DFT results

Task: estimate the r2SCAN result for an O atom (bonded to 1 Ga and 2 Zn; 3.37 Å from the defect) at interstitial H (charge -1; as a hydroxyl; nearest metals Ga at 2.5 Å, Ga at 2.7 Å, In at 2.7 Å, Ga at 3.3 Å and Zn at 3.3 Å) in amorphous InGaZnO4 with a low mass density of 5.24 g cm⁻³ (remark: such values missed their lab check; a learned potential made the glass; metals trap two of the electrons, and in HSE06 such forms are almost never as stable as charge +1; includes a lasting rearrangement of the glass).
Answer: C_Q(¹⁷O) 5.15 MHz and asymmetry η_Q of the quadrupole coupling tensor 0.20